Simulation summary

1. TiTa$_2$Nb$_5$C$_4$ (space group P3m1): SevenNet-l3i5 (machine-learned potential) mean atomic volume 14.1 Å³/atom
2. MoCoSi (space group F$\bar{4}$3m), (001)-plane biaxial strain: -2%: PET-OMat-S (machine-learned potential) mean atomic volume 14.0 Å³/atom
3. MnFePt$_6$ (space group P4/mmm), +1% uniaxial deformation along [110]: DFT (PBEsol) mean atomic volume 14.5 Å³/atom
4. InGa$_2$AlP$_4$ (space group Cm): DFT (PBEsol) mean atomic volume 21.4 Å³/atom